DFT-HSE06 run on monoclinic CoAlSi (P2₁/m) finished: bulk modulus = 159 GPa
DFT-PBEsol run on Ti4Si3C (Pm-3m) finished: bulk modulus = 140 GPa